Computed values

Crystal  Space group  Theory  Remark  Result
GaAlSb2  R3m  r2SCAN  -  phonon-induced slope of E_g(T) at room temperature without thermal expansion -0.26 meV/K; fixed-lattice el-ph contribution to ΔE_g(ZPR) -29 meV; explicit electron-phonon contribution to the E_g shift at room temperature (zero-point plus thermal) -89 meV
BeMgP₄Sn₂  I4̄, #82  r2SCAN  signs depend on the cell's orientation  linear EO (Pockels) coefficient r63 -1.71 pm/V; linear EO (Pockels) coefficient r41 -1.40 pm/V; linear EO (Pockels) coefficient r13 -0.87 pm/V; linear EO (Pockels) coefficient r51 -0.87 pm/V
AlCuGeSe₄  I4̄, #82  r2SCAN with spin–orbit coupling  The undoped crystal's own electrons and holes change the coefficient by 10 μV/K or more up to 10¹⁸ per cm³ at 900 K, and the second set's often at heavier doping and lower temperature too. Those values hang on the gap, and on giving electrons and holes the same relaxation time. r2SCAN usually makes a gap too narrow. HSE06 gives these bands a gap of 1.95 eV  equilibrium electron-hole pair density of the undoped crystal at 600 K 4.7e+14 cm^-3; equilibrium electron-hole pair density of the undoped crystal at 900 K 8.4e+16 cm^-3
Cu₆GeMoS₈  P6₃mc, #186  r2SCAN  -  vibrational free energy F_vib at T = 50 K 40 meV atom⁻¹; vibrational free energy F_vib at T = 100 K 37 meV atom⁻¹; vibrational free energy F_vib at T = 200 K 21 meV atom⁻¹; vibrational free energy F_vib at T = 298 K -5 meV atom⁻¹; vibrational free energy F_vib at T = 600 K -125 meV atom⁻¹; vibrational free energy F_vib at T = 1000 K -343 meV atom⁻¹